First-principles data

At the GGA-PBEsol level, the GaInSTe(100) surface in Pmn21 (4.1 Å thick layer) shows an electron affinity of 4.8 eV.

According to GGA-PBEsol, the (11-20) surface of Al2PSb in R3m (18.5 Å film) has a mean distance to the nearest neighbour of 2.434 Å, a distance between the film's outermost nuclei of 17.53 Å and a shortest distance between two atoms of 2.327 Å.